## Ag in place of one Al atom 5.5 Å below the Al-terminated γ-TiAl(110) surface, indices of the four-atom cell
rev-vdW-DF2 results
height h of Ag above the top atoms of the bare surface: -5.54 Å
distance of Ag from the ideal lattice position: 0.00 Å
Ag–Al NN distance: 2.78 Å
Ag–Ti NN distance: 2.87 Å
net charge on silver (Bader partitioning): -1.51 e
maximum host-atom displacement: 0.06 Å